Computed values

reaction of adsorbed Ru(C$_{2}$H$_{5}$) with adsorbed H to give adsorbed Ru and adsorbed C$_{2}$H$_{6}$ on the (10-15) surface of ruthenium; harmonic transition-state theory on RPBE//rev-vdW-DF2; log10(k$_{f}$/s⁻¹) at 200 °C, per site at unit coverages: 2.2; log10(k$_{f}$/s⁻¹) at 300 °C, per site at unit coverages: 4.2; log10(k$_{f}$/s⁻¹) at 400 °C, per site at unit coverages: 5.7; base-10 logarithm of the per-site reverse rate constant in s⁻¹ at 300 °C and unit coverages: 6.4
MoO$_{2}$Br$_{2}$(ads) → MoO$_{2}$Br(ads) + Br(ads) on Mo(110) at a NH precoverage of 7.1 nm⁻², surface cell area 1.12 nm²; harmonic transition-state theory on RPBE//rev-vdW-DF2 (remark: the layer rearranges into a higher form than its reference, and a lower one may exist; the layer has a lower arrangement that the search missed; the search may have missed a lower arrangement of the layer; may be too fast, as any rise to the separated fragments isn't counted); log10 of the forward rate coefficient in s⁻¹ at 200 °C: 2.6; log10 of the forward rate coefficient in s⁻¹ at 300 °C: 4.3; log10 of the forward rate coefficient in s⁻¹ at 400 °C: 5.5